Calculated properties

Q: What does r²SCAN give for B2 PdCu (Pm-3m, no. 221) ((110) biaxial strain, ε = -1.5%)?
A: The Fermi-surface average of v_F is 4.375 10⁵ m/s, the isotropically averaged Drude plasma energy is 6.024 eV, the ρ_0λ averaged over transport directions is 9.503 10⁻¹⁶ Ω m², the strain energy per atom is 5.783 meV per atom and the mean biaxial stress (tension positive) is -4.863 GPa.

Q: What does WC give for RuCu2Al (F-43m)?
A: The Fermi-surface average of v_F is 5.199 10⁵ m/s.

Task: estimate the GGA-PBE result for α-Zr (P63/mmc) (+1.2% uniaxial strain along [11-20]) (remark: doubtful).
Answer: Fermi-surface average of v_F 2.942 10⁵ m/s

Task: estimate the r²SCAN result for CsCl-type TiRu (remark: doubtful).
Answer: Fermi-surface average of v_F 6.700 10⁵ m/s

Q: What does GGA-PBE give for tetragonal TaAgCo2 (P4/mmm, no. 123) (in the TaRuCo2 lattice)?
A: The Fermi-surface average of v_F is 2.724 10⁵ m/s and the maximum site-projected spin moment is 0.000 μ_B.

Q: What does r²SCAN give for tetragonal ordered Ta0.5Nb0.5P (P4/mmm, no. 123) (remark: doubtful)?
A: The Fermi-surface average of v_F is 6.586 10⁵ m/s.

Q: What does RPBE give for NiSe (P63/mmc) (on the lattice of NiS) (remark: doubtful)?
A: The Fermi-surface average of v_F is 4.395 10⁵ m/s.

Q: What does AM05 give for ZrS (P4/nmm) (+4.5% shear strain between [100] and [001]) (remark: doubtful)?
A: The Fermi-surface average of v_F is 5.008 10⁵ m/s.

Task: estimate the GGA-PBEsol result for L1₁-ordered PtCu (biaxially strained by +3% in the (0001) plane, cell otherwise fixed).
Answer: Fermi-surface average of v_F 6.600 10⁵ m/s, isotropically averaged Drude plasma energy 6.520 eV, unscreened plasma energy in the basal plane 7.323 eV, Drude plasma frequency for light polarized along c 4.504 eV, ρ_0λ averaged over transport directions 8.758 10⁻¹⁶ Ω m² and ρλ perpendicular to the c-axis 6.983 10⁻¹⁶ Ω m²

Task: estimate the revPBE result for hcp rhenium (P63/mmc, no. 194) ((0001) biaxial strain, ε = +1.2%) (remark: doubtful).
Answer: Fermi-surface average of v_F 4.736 10⁵ m/s

Task: estimate the WC result for hexagonal ZrTaCu2 (P-6m2, no. 187) (remark: doubtful).
Answer: Fermi-surface average of v_F 3.382 10⁵ m/s

Q: What does GGA-PBE give for B2 cobalt monoaluminide (+2.25% axial strain in the [110] direction) (remark: doubtful)?
A: The Fermi-surface average of v_F is 2.856 10⁵ m/s.